According to EAM (force field), tetragonal Ag1 W4 (I4/m) (remark: without LO-TO splitting) has a maximum zone-center phonon frequency (no LO-TO splitting) of 214 cm-1.